DFT results

According to r2SCAN, a Ga atom (neighbours O at 1.89, 1.89, 1.90, 1.93 and 1.95 Å; nearest metal Ga at 2.84 Å; 5.24 Å from the defect) at interstitial H (charge 0; as a hydroxyl; nearest metals Ga at 2.1 Å, Ga at 2.5 Å, Ga at 2.6 Å, Ga at 3.0 Å and Ga at 3.0 Å) in amorphous form of Ga<sub>2</sub>O<sub>3</sub> (remark: a learned potential made the glass; it may ionize in a larger cell; this form is never the stable one in HSE06) has a net s spin on the atom (in its PAW sphere) of 0.005 electrons, a net p spin on the atom (in its PAW sphere) of 0.001 electrons and a net d spin on the atom (in its PAW sphere) of 0.000 electrons.
According to a collision-limit estimate on PBE0-D3(BJ), the gas-phase reaction [InCl2(SH)]2 → 2 InCl2(SH) (remark: not checked against measurements) has a log10 of an upper bound on the high-pressure rate constant in s⁻¹ (200 °C) of 4.2, a log10 of an upper bound on the high-pressure rate constant in s⁻¹ (300 °C) of 7.1 and a log10 of an upper bound on the high-pressure rate constant in s⁻¹ (400 °C) of 9.0.
According to r2SCAN+rVV10, GaEt3 adsorbed on Si(111), with one H on each top Si atom (0.87 intact molecules per nm²) has a net Bader charge on the adsorbate of -0.04 e and a vacuum level shift on adsorption of 0.09 eV.
At the scalar-relativistic CCSD(T) level, a free pair of neutral aluminum atoms (lowest electronic state found, relative to the separated-atom limit) (remark: not checked against measurements) shows an interaction energy (0.35 Å apart) of 1117.3 eV, an interaction energy (0.4 Å apart) of 816.5 eV, an interaction energy (0.45 Å apart) of 624.1 eV, an interaction energy (0.5 Å apart) of 495.4 eV, an interaction energy (0.6 Å apart) of 291.5 eV and an interaction energy (0.7 Å apart) of 171.3 eV.